DFT results

Calculations on an O atom (bonded to 3 Ga; 2.47 Å from the defect) at interstitial H (charge -1; as H on metal; nearest metals Ga at 1.5 Å, Ga at 2.3 Å, Ga at 2.9 Å, Ga at 3.3 Å and In at 3.4 Å) in a-In-Ga-O (cation ratio In:Ga = 1:5) with HSE06 on r2SCAN geometries (remark: such values missed their lab check; a learned potential made the glass; usually not the lowest form at this charge) yield a nuclear quadrupole coupling constant C_Q of ¹⁷O of 5.68 MHz.